First-principles data

fluorinated wurtzite ZnO(10-10) with 11.9 F/nm², ligand transfer F* + GeCl4 → Cl* + GeFCl3, which hands Cl to a top Zn atom (originally bonded to 4 F and 1 O), A = 1.34 nm² per surface cell
functional: HSE06-D3(BJ)//r2SCAN+rVV10
remark: not checked against measurements; the surface is metastable, as it has a lower form
most strongly bound state energy found, relative to the isolated reactants: -1.19 eV
energy of the separated products relative to the most strongly bound state found: 0.72 eV